Calculated properties

At the r2SCAN with HSE06 band edges level, a Pr dopant on a Sr site (Pr_Sr) in double perovskite InO6Sr2Ta shows a number of unpaired non-4f electrons (q = +1) of 0.00, a number of unpaired non-4f electrons (q = 0) of 1 and a number of unpaired non-4f electrons (q = -1) of 0.00.
At the DFT-r2SCAN level, a (001)-oriented surface of F5RhZn (C2/c) (half a plane of Rh termination above F, from the bulk band edges) shows an electron affinity of 6.27 eV.
According to DFT-r2SCAN, the Sr–N complex (Sr_La–N_O) in hexagonal La2O3 (remark: the host may rearrange around N_O–Sr_La(+4); N_O–Sr_La(+4) may not be converged; the host may rearrange around N_O(+5); N_O(+5) may not be converged) has a binding energy for N_O^5+ + Sr_La^- -> (N_O-Sr_La)^4+ (positive if bound) of 1.30 eV.
According to DFT-HSE06, the (01-12) surface of Cs3Tl2Cl9 (R-3c) (ending in half a plane of Cl over Cs, from the bulk band edges) has an electron affinity of 4.67 eV.
At the r2SCAN with HSE06 band edges level, an O dopant on a N site (O_N) in Al3GaN4 (Pmn21) (site 4b at 0.24 0.66 0.38, in the growth that favours it most) shows a formation energy for E_F in the middle of the band gap of 0.41 eV.
At the r2SCAN with HSE06 band edges level, a N interstitial (N_i) in N2W (Fd-3m) (in equilibrium with the phases into which the crystal would decompose) (remark: further charges may be stable) shows a formation energy E_f of the defect with charge +1 for a Fermi level at the top of the valence band of 0.95 eV and a formation energy E_f of the defect with charge 0 for a Fermi level at the top of the valence band of 1.71 eV.
At the r2SCAN with HSE06 band edges level, a Cl dopant on an O site (Cl_O) in brannerite-type O6V2Zn (site 4i at 0.35 0 0.89, in the growth that favours it most) shows a formation energy for E_F in the middle of the band gap of 0.67 eV.
At the r2SCAN+rVV10 with HSE06 band edges level, a Te vacancy (V_Te) in Ge4SeTe3 (R3m) (remark: further charges may be stable) shows a (2-/0) thermodynamic transition level above the valence band edge of 0.01 eV and a (2-/0) thermodynamic transition level below the conduction band edge of 0.47 eV.
According to r2SCAN+rVV10, a random alloy of GaTe0.114S0.886 (P63/mmc) (remark: The cell didn't keep the structure that is given, since the atoms of one kind of site moved 0.13 Å together, so its values are those of a distorted form) has a ΔH_mix of 15.6 meV/atom, an interaction parameter Ω of 0.309 eV per shared site, a mass per unit volume of 4.10 g/cm^3 and a volume in excess of the Vegard's law prediction of 1.5 %.
At the DFT-HSE06 level, a Si vacancy (V_Si) in Ag2CdS2Se2Si (C2) shows a (+/2+) thermodynamic transition level above the valence band edge of 0.62 eV, a (+/2+) thermodynamic transition level below the conduction band edge of 1.10 eV, a (2-/-) thermodynamic transition level above the valence band edge of 1.00 eV and a (2-/-) thermodynamic transition level below the conduction band edge of 0.72 eV.
At the r2SCAN+rVV10 level, a (102)-oriented surface of defect chalcopyrite CdGa2Se4 (I-4) (Se termination above CdGa2Se3, from the bulk band edges) shows an electron affinity of 4.45 eV.
According to DFT-r2SCAN, the (001) surface of LaSb3O9 (Cmcm) (ending in half a plane of LaO over O, from the bulk band edges) has an E_vac − E_VBM of 5.41 eV.
At the DD-RSH-CAM level, an O vacancy (V_O) in OSn (Pmn21) (remark: further charges may be stable) shows a (+/2+) thermodynamic transition level above the valence band edge of 0.75 eV, a (+/2+) thermodynamic transition level below the conduction band edge of 1.66 eV, a (0/+) thermodynamic transition level above the valence band edge of 0.99 eV and a (0/+) thermodynamic transition level below the conduction band edge of 1.42 eV.
According to r2SCAN with HSE06 band edges, Ge vacancy in Al4GeO8 (C2/m) (in the growth that favours it most) (remark: further charges may be stable) has a formation energy E_f of the defect with charge -4 for a Fermi level at the top of the valence band of 20.29 eV.
At the DFT-HSE06 level, a (100)-oriented surface of Ba2FeO6Ta (Fm-3m) (half a plane of Ba2O2 termination above FeTaO4, from the bulk band edges) shows an E_vac − E_VBM of 4.75 eV.
At the DFT-r2SCAN level, W on Hf's site in HfZrO4 (Pc) (an ordered alloy) (remark: some electrons of W_Hf(-3) may be the host's own) shows a (3-/-) thermodynamic transition level above the valence band edge of 4.14 eV.